DFT results

We ran r2SCAN on CaPbSnO3(011) surface in Pnma, no. 62 and found that its surface energy σ is 0.42 J m-2.

When In7OsV8O32 in C2/m, no. 12 is calculated with HSE06, the mass per unit volume is 4.92 g/cc and the decomposition energy (negative if stable) is 16 meV per atom.